First-principles data

| compound | symmetry | case | theory | remark | result |
|---|---|---|---|---|---|
| Mo2C | P-31m | Fe substituting for Mo, 1 in 18 | HSE06 | - | average DOS within approximately ±0.4 eV of the Fermi level 0.454 states/eV per atom; degree of spin polarisation around EF -2.58 %; net spin magnetization integrated over the cell 3.531 μB; maximum atom-resolved spin moment 3.240 μB |
| alpha-Ta5Si3 | I4/mcm | Pb substituting for Si (9-fold site), 8.33% Pb | BEEF-vdW | - | average DOS within approximately ±0.4 eV of the Fermi level 0.385 states/eV per atom |
| Ti5Se4 | I4/m | - | r2SCAN+rVV10 | - | average DOS within approximately ±0.4 eV of the Fermi level 0.727 states/eV per atom |
| TaMo3Se8 | Pmm2 | S substituting for Se (site 3 of 4), 1 in 16 | r2SCAN+D3(BJ) | doubtful: the cells may differ in a second way, such as a distortion that only some of them made, so their differences needn't come from the stated change | average DOS within approximately ±0.4 eV of the Fermi level 0.248 states/eV per atom |
| Sr3Al11 | C2/m | Tl dopant on an Al site (12-fold site), 1 in 22 | LDA | - | average DOS within approximately ±0.4 eV of the Fermi level 0.391 states/eV per atom |
| BaPt4Ge12 | Im-3 | Zn dopant on a Pt site, 1 in 8 | HISS | - | average DOS within approximately ±0.4 eV of the Fermi level 0.377 states/eV per atom |
| LaCu4P3 | P4/mmm | O substituting for P (4-fold site), 1 in 12 | HSE06 | doubtful: it relaxed to a cell whose proportions differ from the given one's by over 8% | average DOS within approximately ±0.4 eV of the Fermi level 0.179 states/eV per atom |
| Zr3V2C5 | C2/m | - | r2SCAN+D3(BJ) | - | average DOS within approximately ±0.4 eV of the Fermi level 0.384 states/eV per atom |